First-principles data

Crystal & Symmetry & Case & Method & Remark & Result \\
\hline
amorphous indium gallium zinc oxide with an atomic ratio of In:Ga:Zn = 2:3:1 & - & Ga atom (bonded to 4 O at 1.83 to 1.91 Å), defect-free, quenched sample 8 & r2SCAN with semicore states & such values missed their lab check; a learned potential made the glass; the sign means little, as η is near 1 & quadrupole coupling C_Q of ⁷¹Ga 17.2 MHz \\
β-Ga2O3 & C2/m & Fe on Ga's site next to Zr on Ga's site, charge +1, spin 5/2, on the Ga site with 6 O at a mean 2.00 Å and the Ga site with 6 O at a mean 2.00 Å, about C1 symmetry, nucleus: O with 1 Ga at 1.85 Å, 1 Fe at 2.01 Å and 1 Zr at 2.01 Å, 2.01 Å from the atom with the most spin & HSE06 & - & principal ¹⁷O hyperfine value (smallest in size) -9.27 MHz; principal ¹⁷O hyperfine value (middle in size) -10.4 MHz; principal ¹⁷O hyperfine value (largest in size) -16.3 MHz; core-polarization part of the isotropic ¹⁷O hyperfine coupling 2.58 MHz \\
SiH$_{2}$Cl$_{2}$ adsorbed on the Si-terminated (10-12) face of NbSi$_{2}$ after preadsorption of 3.9 N(CH$_{3}$)$_{2}$ species per nm² & - & 1.53 nm² cell & rev-vdW-DF2 & an adsorbed state may be short-lived; it may split as it lands & Cl-Si bond length within the adsorbate 2.06 Å; Si-H bond length within the adsorbate 1.48 Å \\
hydroxylated α-Al2O3(0001), with 15.3 bridging OH per nm² & - & reaction O-H* + Sn(OMe)4 → O-Sn(OMe)3* + MeOH (first ligand exchange), 1.37 nm² cell & RPBE//r2SCAN+rVV10 & not checked against measurements & adsorption energy before reaction (negative if bound) -0.02 eV; reaction energy (from the separated reactants to the separated products) 0.07 eV; reaction energy (from the separated reactants to the separated products, at the best site found) -0.32 eV; reaction energy (from the separated reactants to the adsorbed products, before desorption) 0.09 eV; desorption energy of the gaseous product -0.02 eV \\
In$_{0.5}$Ga$_{0.5}$As(110) (clean surface) & - & O atom (bonded to H and C; donating an H bond to O) of intact adsorbed acetylacetone (enol), coverage 0.69 per nm² & HSE06 ΔSCF on r2SCAN+rVV10 geometries & its lab check passed, but had no case like this; the alloy is an ordered stand-in; less sure, as electrons probably drifted into a level that the hole pulls down & core-level O 1s binding energy (from the vacuum level of the adsorbate-free surface, calibrated to one measured line) 538.56 eV \\
β-Si3N4(0001) with 6.0 Si-H and 6.0 NH per nm² & - & etch step (*N)2(*NH)SiH + HF(g) + NH3(g) → (*N)2SiHF···*NH2 + NH3(g) (HF adding across the Si-N back bond (to *NH), with NH3 as the proton's relay), 1.50 nm² cell & HSE06-D3(BJ)//r2SCAN+rVV10 with a ωB97M-V cluster correction & not checked against measurements & co-adsorption energy of both molecules before reaction (negative if bound) -1.04 eV; reaction energy (from the separated reactants to the separated products) 0.05 eV; reaction energy (from the separated reactants to the adsorbed products, before desorption) -0.16 eV; desorption energy of the gaseous product 0.21 eV \\
AlN & - & Pt at the Al position, charge +2, spin 1/2, about Cs symmetry, nucleus: Al with 4 N at 1.86 to 1.95 Å, 3.23 Å from the atom with the most spin, mean of 2 alike & HSE06 & - & quadrupole coupling eQVzz/h of ²⁷Al 7.08 MHz; field-gradient asymmetry η 0.31; net spin on the atom (in its Voronoi cell) 0.007 electrons; net s spin on the atom (in its PAW sphere) 0.002 electrons; net p spin on the atom (in its PAW sphere) 0.003 electrons; net d spin on the atom (in its PAW sphere) 0.002 electrons \\
MoCl$_{4}$ on the Si-terminated tetragonal MoSi$_{2}$(112) surface at an initial Cl coverage of 8.1 atoms/nm² & - & 1.24 nm² cell & r2SCAN+rVV10//rev-vdW-DF2 & the same calculation in rev-vdW-DF2 missed its lab check on clean surfaces; the surface itself rearranges; the layer has a lower arrangement that the search missed; may include a further rebuilding of the surface & adsorption energy (negative if bound) -0.42 eV \\
amorphous indium gallium zinc oxide with an atomic ratio of In:Ga:Zn = 2:1:3 & - & In atom (bonded to 6 O; 3.95 Å from the defect) at an O vacancy holding one H (charge +1; as H on metal; the missing O was bonded to 2 In and 2 Zn; nearest metals Zn at 2.0 Å, In at 2.1 Å, In at 2.4 Å, Zn at 2.5 Å and Zn at 3.5 Å) & r2SCAN & such values missed their lab check, which had only other elements; a learned potential made the glass & quadrupole coupling C_Q of ¹¹⁵In 144 MHz; field-gradient asymmetry η 0.41 \\
ZrN & No. 225 & Br interstitial migration, at rest Br takes a site of N and pushes that atom out & r2SCAN & not checked against measurements; the small cell strains the interstitial, raising its energy; the small cell strains the saddle, raising its energy & migration barrier for diffusion in three dimensions (without zero-point energy) 2.81 eV; migration barrier for diffusion in three dimensions (with zero-point energy) 2.80 eV \\
clean Ta(110) & - & ordered monolayer of the alkyne C20H38 (R-C≡CH → RCC* + ½ H2, R = octadecyl), 5.21 molecules per nm², 2 per cell & optB88-vdW on rev-vdW-DF2 geometries & not checked against measurements; noisy by about 0.05 eV & work function of the uncoated surface 4.99 eV \\
CaF$_{2}$(111) slab & - & ligand transfer F* + TiCl4 → Cl* + TiFCl3, which hands Cl to a top Ca atom (originally bonded to 7 F), 1.52 nm² cell & r2SCAN+rVV10 & - & Bader charge of the reacting F atom at the transition state -0.73 e; Bader charge of the reacting Ti atom at the transition state 2.20 e; Bader charge of the reacting Cl atom at the transition state -0.65 e \\
F interstitial near the amorphous Al$_{2}$O$_{3}$/amorphous InGaZn$_{4}$O$_{7}$ interface & - & 0.3 Å into the amorphous Al2O3 from interface 1, bonded to 2 Al at charge +3, bonded to 1 Al + 1 Zn at charge -1, Fermi level at the VBM of amorphous InGaZn4O7, against F2 molecules & HSE06 & one site in one model; not checked against measurements & formation energy (charge 0) -0.23 eV; formation energy (charge -1) 0.65 eV \\
C & No. 227 & complex of a substitutional Sn dopant and a substitutional Mg dopant, charge +1, spin 1/2, about Cs symmetry, nucleus: C with 3 C at 1.49 to 1.61 Å, 1 Mg at 1.85 Å and 1 Sn at 2.31 Å, 3.09 Å from the atom with the most spin & PBEsol on HSE06 geometries & - & isotropic ¹³C hyperfine coupling a -3.42 MHz; axial ¹³C hyperfine coupling b (A∥ = a + 2b) 0.04 MHz; net spin on the atom (in its Voronoi cell) 0.002 electrons \\
gallium- and yttrium-codoped wurtzite AlN, with 16.7% and 16.7% of cation sites occupied, respectively & - & stress-free, one quasi-random Al32Ga8Y8N48 cell, uniform polarization reversal through the layered hexagonal structure & LDA & the same calculation in r2SCAN+rVV10 missed its lab check; real films switch at far lower fields & intrinsic coercive field from the path's steepest slope (forward) 26.1 MV/cm; intrinsic coercive field from the path's steepest slope (backward) 26.1 MV/cm \\
dissociation of adsorbed CH$_{3}$NC(CH$_{2}$)N into adsorbed CH$_{2}$CN and CH$_{3}$N on Al/Cu-terminated η2-CuAl(001) (axis setting b < c < a) & - & - & harmonic transition-state theory on optB88-vdW//rev-vdW-DF2 & the same calculation in rev-vdW-DF2 missed its lab check on barriers; the barrier may be too low, as DFT didn't follow the whole path & log10 of the forward rate constant in s⁻¹ (200 °C) -0.9; log10 of the forward rate constant in s⁻¹ (300 °C) 1.8; log10 of the forward rate constant in s⁻¹ (400 °C) 3.6; log10 of the backward rate constant in s⁻¹ (300 °C, per site at unit coverages) 3.2 \\